Calculated properties

compound & system & theory & remark & result \\
\hline
Ge–Si bond scission in aqueous Ge(SiH3)2(OH)-SiH3, a molecular model of SiGe, by H2O with the aid of NH3 & 1 M etchant, 3 more waters treated explicitly, associative channel & ωB97M-V/C-PCM//B3LYP-D4 & this method missed its lab check; in ωB97M-V/SMD it lies below a neighboring minimum, so is no barrier from that side & G_rel of the Ge–O bond-forming, H-transfer transition state TS1 (25 °C, zero at separated reactants) 47.2 kJ/mol \\
the aqueous cleavage of the Zr-O bond of Zr(OH)3-OZr(OH)3 (a cluster model of ZrO2) by Cl⁻ & 3 further explicit waters, etchant at 1 mol/L, a path on which the metal first binds the new group & ωB97M-V/SMD//B3LYP-D4 & this method missed its lab check; includes the metal's uptake of water; the metal may hold too few waters; forms with a further bridge, which can be much lower, were left out & relative Gibbs energy of TS1 (Zr-Cl formation, 25 °C, separated reactants taken as zero) -50.8 kJ/mol \\
the aqueous cleavage of the Ge-Ge bond of Ge(OGeH3)(GeH3)2-GeH3 (a cluster model of germanium under its native oxide) by OH⁻ & 3 further explicit waters, etchant at 1 mol/L, direct path with no adduct & PBE0-D3(BJ)/SMD//B3LYP-D4 & this method missed its lab check; no saddle was found, so a constrained structure stands in for it & free energy ΔG at 25 °C of the first activated complex, in which Ge-O forms as Ge-Ge breaks, taking the separated reactants as zero 82.7 kJ/mol \\
the aqueous cleavage of the Ge-O bond of Ge(GeH3)3-OGeH3 (a cluster model of germanium's native oxide) by HF & 3 further explicit waters, etchant at 1 mol/L, associative path & PBE0-D3(BJ)/SMD//B3LYP-D4 & this method missed its lab check; no saddle was found, so a constrained structure stands in for it & relative Gibbs energy of TS1 (Ge-F formation, 25 °C, separated reactants taken as zero) 73.1 kJ/mol; G(TS2) − G(separated reactants) for the Ge–O bond-breaking step at 25 °C 28.1 kJ/mol \\
Si–Si bond scission in SiF3-SiF3 (Si cluster model) by aqueous HF2⁻ & 1 M etchant, 3 more waters treated explicitly, associative channel & ωB97M-V/C-PCM//B3LYP-D4 & this method missed its lab check; no saddle was found, so a constrained structure stands in for it & relative Gibbs energy of TS1 (Si-F formation, 25 °C, separated reactants taken as zero) -21.8 kJ/mol \\
H3O⁺-assisted cleavage of the In–O bond by HF in water for the InCl2(H2O)-OIn(OH)2(H2O) cluster model of In2O3 & 3 extra explicit H2O, [preassociated etchant] = 1 M, via initial coordination of the entering group to the metal & LC-ωPBE-D3(BJ)/SMD//B3LYP-D4 & this method missed its lab check; includes the metal's uptake of water; the metal may hold too few waters; forms with a further bridge, which can be much lower, were left out & relative Gibbs energy of TS1 (In-F formation, 25 °C, separated reactants taken as zero) -88.2 kJ/mol; relative free energy of the pre-cleavage intermediate carrying a new non-aqua ligand on the metal (25 °C, sum of isolated reactants set to zero) -116.3 kJ/mol; G(TS2) − G(separated reactants) for the In–O bond-breaking step at 25 °C -74.1 kJ/mol; free energy of the product complex with respect to the isolated reactants at 25 °C -91.7 kJ/mol \\
aqueous-phase hydrolysis of the Si–O linkage in Si(CH3)2(OH)-OSi(OH)3, a cluster mimicking a low-dielectric-constant organosilicate, with the assistance of NH3 & 1 M etchant, 3 more waters treated explicitly, associative channel & ωB97M-V/C-PCM//B3LYP-D4 & this method missed its lab check; in ωB97M-V/SMD it lies below a neighboring minimum, so is no barrier from that side & G_rel of the Si–O bond-forming, H-transfer transition state TS1 (25 °C, zero at separated reactants) 67.9 kJ/mol \\
aqueous cleavage of the Si-Cl bond of Si(SiH3)3-Cl (a cluster model of silicon after a halogen's etch) by HO2⁻ (keeping its O-O bond) & 1 M etchant, 3 more waters treated explicitly, associative channel & ωB97M-V/SMD//B3LYP-D4 & this method missed its lab check; no saddle was found, so a constrained structure stands in for it & relative Gibbs energy of TS1 (Si-O formation, 25 °C, separated reactants taken as zero) 15.7 kJ/mol \\
water-induced Si-O bond cleavage of the Si(CH2OH)(OH)2-OSiH3 cluster (low-k film or silane monolayer model) in aqueous solution & associative reaction in pure water with 3 more waters included explicitly & LC-ωPBE-D3(BJ)/SMD//B3LYP-D4 & this method missed its lab check; in ωB97M-V/SMD it lies below a neighboring minimum, so is no barrier from that side & G_rel of the 1st TS (Si–O formation with 2-fold H transfer, 25 °C, separated reactants as reference) 76.3 kJ/mol; free-energy change from the separated reactants to the second transition state (Si–O bond scission accompanied by hydrogen transfer) at 25 °C 77.8 kJ/mol \\
oxidation of the Si–Si bond in the silicon cluster model SiH(SiH3)F-SiH3 by ClO⁻ in aqueous solution & 3 extra explicit H2O, [etchant] = 1 M, multistep oxidation pathway & PBE0-D3(BJ)/SMD//B3LYP-D4 & this method missed its lab check; no saddle was found, so a constrained structure stands in for it & relative Gibbs energy of TS1 (Si-O formation, 25 °C, separated reactants taken as zero) 37.4 kJ/mol \\
aqueous cleavage of the Si-O bond of Si(OSiH3)2(O⁻)-OSiH3 (a cluster model of SiO2 in an alkali) by water (helped by H3PO4) & 1 M etchant, 3 more waters treated explicitly, associative channel & ωB97M-V/C-PCM//B3LYP-D4 & this method missed its lab check; in ωB97M-V/SMD it lies below a neighboring minimum, so is no barrier from that side & relative Gibbs energy of TS1 (Si-O formation, 25 °C, separated reactants taken as zero) -18.7 kJ/mol; ΔG(separated reactants → H-transfer TS3) at 25 °C -19.2 kJ/mol \\
GeH(GeH3)(OH)-GeH3 as a germanium cluster model, Ge-Ge bond oxidized by H2O2(aq) with HF(aq) & 3 additional explicit water molecules, 1 M preassociated etchant, stepwise oxidation & LC-ωPBE-D3(BJ)/SMD//B3LYP-D4 & this method missed its lab check; no saddle was found, so a constrained structure stands in for it & G_rel of the Ge–O bond-forming, H-transfer transition state TS1 (25 °C, zero at separated reactants) 55.4 kJ/mol \\
OH⁻-induced cleavage of the Si-C bond of SiF3-C6H5 in water (cluster model of an as-deposited or plasma-treated low-k film) & 1 M etchant, 3 more waters treated explicitly, associative channel & ωB97M-V/SMD//B3LYP-D4 & this method missed its lab check; no saddle was found, so a constrained structure stands in for it & G_rel of the Si–O bond-forming, H-transfer transition state TS1 (25 °C, zero at separated reactants) 31.9 kJ/mol \\
aqueous cleavage of the Si-N bond of Si(OSiH3)3-NHSiH3 (a cluster model of silicon oxynitride) by HO2⁻ (keeping its O-O bond) & 1 M etchant, 3 more waters treated explicitly, associative channel & LC-ωPBE-D3(BJ)/SMD//B3LYP-D4 & this method missed its lab check & relative Gibbs energy of TS1 (Si-O formation, 25 °C, separated reactants taken as zero) 33.7 kJ/mol; free energy of intermediate 1 (adduct) at 25 °C with respect to the separated reactants 5.4 kJ/mol; second-intermediate free energy referenced to the free reactants (adduct, 25 °C) 29.6 kJ/mol; free energy of the product complex with respect to the isolated reactants at 25 °C -8.1 kJ/mol \\
Si(SiH3)F2-H + HF + H3O⁺ (aq), Si-H bond cleavage (Si cluster) & explicit solvation by 3 extra waters, 1 molar etchant in preassociated form, associative channel & DLPNO-CCSD(T)/CBS//B3LYP-D4 plus ωB97M-V/SMD solvation & this method missed its lab check; in ωB97M-V/SMD it lies below a neighboring minimum, so is no barrier from that side & G_rel of the Si–F bond-forming, H-transfer transition state TS1 (25 °C, zero at separated reactants) 43.2 kJ/mol \\
water attack that cleaves the Ge–N bond of the oxidized germanium nitride surface model GeF3-NHGe(OH)3 in an aqueous medium & associative reaction in pure water with 3 more waters included explicitly & ωB97M-V/SMD//B3LYP-D4 & this method missed its lab check; no saddle was found, so a constrained structure stands in for it & relative Gibbs energy of TS1 (Ge-O formation, 25 °C, separated reactants taken as zero) 16.5 kJ/mol \\